DFT results

the gas-phase ligand exchange MoBr4 + AlH3 → MoHBr3 + AlH2Br; ωB97X-D3(BJ); new Mo–H bond length in the first product: 1.65 angstrom; Mayer's bond order for the new molybdenum-hydrogen bond in the first-listed product: 0.97; Hirshfeld charge of Mo in the first product: 0.47 e; length of the new aluminum–bromine bond in the second reaction product: 2.25 angstrom; BO_Mayer(Al–Br) of the new bond in product 2: 1.18; Hirshfeld partial charge q(Al) in the second product: 0.49 e
gas-phase ligand exchange Mo(CH2CHCH2)Cp(CO)2 + AlH3 → MoHCp(CO)2 + AlH2(CH2CHCH2); ωB97X-D3(BJ); new Mo–H bond length in the first product: 1.67 angstrom; Mayer's bond order for the new molybdenum-hydrogen bond in the first-listed product: 0.80; Hirshfeld charge of Mo in the first product: 0.36 e; length of the new aluminum–carbon bond in the second reaction product: 2.01 angstrom; BO_Mayer(Al–C) of the new bond in product 2: 1.56; Hirshfeld partial charge q(Al) in the second product: 0.39 e
gaseous MoH(CO)2, name: dicarbonylhydridomolybdenum; ωB97X-D3(BJ); distance between the molybdenum and hydrogen atoms: 1.685 angstrom; central atom–ligand distance d(Mo–C): 1.908 angstrom; θ_C-Mo-C: 77 degrees; C-Mo-H bond angle: 91 degrees
gas-phase ligand-exchange reaction MoBr₄ + AlH(CH₃)₂ → MoHBr₃ + Al(CH₃)₂Br; ωB97X-D3(BJ); new Mo–H bond length in the first product: 1.65 angstrom; Mayer's bond order for the new molybdenum-hydrogen bond in the first-listed product: 0.97; Hirshfeld charge of Mo in the first product: 0.47 e; length of the new aluminum–bromine bond in the second reaction product: 2.27 angstrom; BO_Mayer(Al–Br) of the new bond in product 2: 1.12; Hirshfeld partial charge q(Al) in the second product: 0.55 e
the gas-phase ligand exchange MoI4 + BH3 → MoHI3 + BH2I; ωB97X-D3(BJ); new Mo–H bond length in the first product: 1.65 angstrom; Mayer's bond order for the new molybdenum-hydrogen bond in the first-listed product: 0.97; Hirshfeld charge of Mo in the first product: 0.36 e; length of the new boron–iodine bond in the second reaction product: 2.10 angstrom; BO_Mayer(B–I) of the new bond in product 2: 1.36; Hirshfeld partial charge q(B) in the second product: 0.12 e
gas-phase ligand exchange MoHCp(CO)3 + AlH3 → MoH2(CO)3 + AlH2Cp; ωB97X-D3(BJ) (remark: a species has a lower, rearranged form); new Mo–H bond length in the first product: 1.68 angstrom; Mayer's bond order for the new molybdenum-hydrogen bond in the first-listed product: 0.84; Hirshfeld charge of Mo in the first product: 0.38 e
the gas-phase ligand exchange MoCl4 + Si2H6 → MoHCl3 + SiH3SiH2Cl; ωB97X-D3(BJ); new Mo–H bond length in the first product: 1.65 angstrom; Mayer's bond order for the new molybdenum-hydrogen bond in the first-listed product: 0.98; Hirshfeld charge of Mo in the first product: 0.57 e; length of the new silicon–chlorine bond in the second reaction product: 2.06 angstrom; BO_Mayer(Si–Cl) of the new bond in product 2: 1.11; Hirshfeld atomic charge of silicon at the reaction centre in the second product: 0.25 e
transition state of the gas-phase ligand exchange MoH2Cp2 + Al(C2H5)3 → MoH(C2H5)Cp2 + AlH(C2H5)2, reaction path with spin multiplicity 1; ωB97X-D3(BJ); length of the breaking Mo–H bond: 2.54 angstrom; Mayer bond order (MBO) of the Mo–H bond being broken: 0.20; length of the breaking Al–C bond: 2.08 angstrom; Mayer bond order (MBO) of the Al–C bond being broken: 0.77; Mo···C separation in the nascent bond: 3.00 angstrom; Mayer bond order of the forming Mo-C bond: 0.26
the gas-phase ligand exchange MoO2Br2 + AlH3 → MoH(O)2Br + AlH2Br; ωB97X-D3(BJ); new Mo–H bond length in the first product: 1.70 angstrom; Mayer's bond order for the new molybdenum-hydrogen bond in the first-listed product: 0.93; Hirshfeld charge of Mo in the first product: 0.83 e; length of the new aluminum–bromine bond in the second reaction product: 2.25 angstrom; BO_Mayer(Al–Br) of the new bond in product 2: 1.18; Hirshfeld partial charge q(Al) in the second product: 0.49 e
the gas-phase reaction MoH2Cp2 + B(OH)(OSiH3)2 → MoH(OB(OSiH3)2)Cp2 + H2, second reactant: a molecular model of boron's hydroxyl; surface modeled: silica; ωB97X-D3(BJ); R_Mo–H (reacting bond in reactant 1): 1.67 angstrom; BO_Mayer(Mo–H) of the reacting bond in reactant 1: 0.84; Hirshfeld charge of Mo in the first reactant: 0.35 e; internuclear distance of the reacting H–O bond in the second reactant: 0.96 angstrom; Mayer bond order in reactant 2 of the H–O bond involved in the reaction: 0.91
transition state of the gas-phase reaction MoH2Cp2 + Si(OH)(NH2)3 → MoH(OSi(NH2)3)Cp2 + H2, singlet path; second reactant: a molecular model of a silanol on nitride; surface modeled: silicon nitride; ωB97X-D3(BJ); length of the breaking Mo–H bond: 2.31 angstrom; Mayer bond order (MBO) of the Mo–H bond being broken: 0.25; length of the breaking H–O bond: 1.69 angstrom; Mayer bond order (MBO) of the H–O bond being broken: 0.03; Mo···O separation in the nascent bond: 2.72 angstrom; Mayer bond order of the forming Mo-O bond: 0.20
the gas-phase ligand exchange MoH2Cp2 + Zn(C2H5)2 → MoH(C2H5)Cp2 + ZnH(C2H5); ωB97X-D3(BJ); R_Mo–H (reacting bond in reactant 1): 1.67 angstrom; BO_Mayer(Mo–H) of the reacting bond in reactant 1: 0.84; Hirshfeld charge of Mo in the first reactant: 0.35 e; internuclear distance of the reacting Zn–C bond in the second reactant: 1.96 angstrom; Mayer bond order in reactant 2 of the Zn–C bond involved in the reaction: 0.97; Hirshfeld charge of the zinc atom in the second reactant: 0.48 e
gas-phase ligand-exchange reaction MoF₅ + AlH₃ → MoHF₄ + AlH₂F; ωB97X-D3(BJ); new Mo–H bond length in the first product: 1.65 angstrom; Mayer's bond order for the new molybdenum-hydrogen bond in the first-listed product: 0.97; Hirshfeld charge of Mo in the first product: 0.96 e; length of the new aluminum–fluorine bond in the second reaction product: 1.66 angstrom; BO_Mayer(Al–F) of the new bond in product 2: 1.08; Hirshfeld partial charge q(Al) in the second product: 0.61 e
gas-phase ligand exchange MoH2Cp2 + Al(C2H5)3 → MoH(C2H5)Cp2 + AlH(C2H5)2; ωB97X-D3(BJ); R_Mo–H (reacting bond in reactant 1): 1.67 angstrom; BO_Mayer(Mo–H) of the reacting bond in reactant 1: 0.84; Hirshfeld charge of Mo in the first reactant: 0.35 e; internuclear distance of the reacting Al–C bond in the second reactant: 1.96 angstrom; Mayer bond order in reactant 2 of the Al–C bond involved in the reaction: 1.03; Hirshfeld charge of the aluminum atom in the second reactant: 0.57 e
transition state of the gas-phase abstraction MoH2Cp2 + NH2 → MoHCp2 + NH3, S = 1/2 pathway; ωB97X-D3(BJ); length of the breaking Mo–H bond: 1.69 angstrom; Mayer bond order (MBO) of the Mo–H bond being broken: 0.75; N···H separation in the nascent bond: 1.93 angstrom; Mayer bond order of the forming N-H bond: 0.16
transition state of the gas-phase abstraction MoH2Cp2 + CH3 → MoHCp2 + CH4, S = 1/2 pathway; ωB97X-D3(BJ); length of the breaking Mo–H bond: 1.70 angstrom; Mayer bond order (MBO) of the Mo–H bond being broken: 0.74; C···H separation in the nascent bond: 1.98 angstrom; Mayer bond order of the forming C-H bond: 0.17